{"compound": "ruthenium silicide RuSi", "space_group": "Pm-3m", "system": "Re solute, chemical potentials bounded by the elemental phases or spontaneous vacancy formation, competing compounds not considered", "method": "optB86b-vdW on r2SCAN geometries", "remark": "the same calculation in r2SCAN missed its lab check; may not be converged with the cell's size; this route is in doubt", "activation energy for Si-vacancy-mediated diffusion at equilibrium under Ru-rich conditions, referenced to the most stable site [eV]": 4.41, "equilibrium activation energy for diffusion by the Si vacancy mechanism, relative to its most stable site (Si-rich limit) [eV]": 6.22}
{"compound": "titanium silicide TiSi2", "space_group": "Cmcm", "system": "Zn solute, chemical potentials bounded by the elemental phases or spontaneous vacancy formation, competing compounds not considered", "method": "optB86b-vdW on r2SCAN geometries", "remark": "the same calculation in r2SCAN missed its lab check", "activation energy for Si-vacancy-mediated diffusion at equilibrium under Ti-rich conditions, referenced to the most stable site [eV]": 0.82, "equilibrium activation energy for diffusion by the Si vacancy mechanism, relative to its most stable site (Si-rich limit) [eV]": 1.67}